S7SeSn4 in Pm, No. 6, neutral Sn vacancy (site 3 of 4), 24-atom cell
functional: r2SCAN+D3(BJ)
calculated largest Eg near the Fermi energy: 0.638 eV
calculated HOMO-LUMO gap: 0.638 eV